Calculated properties

monoclinic hafnia in P2_1/c, hafnium vacancy, μ_tot(q = -1) = 1 μB, μ_tot(q = -2) = 0 μB, q = -1 in a metastable atomic configuration; HISS (remark: one charge is never the lowest (negative U); the host also self-traps holes; such values missed their lab check); vertical emission energy if radiative (hole capture at charge -2): 0.93 eV; vertical photoionization energy (hole release from charge -1): 4.33 eV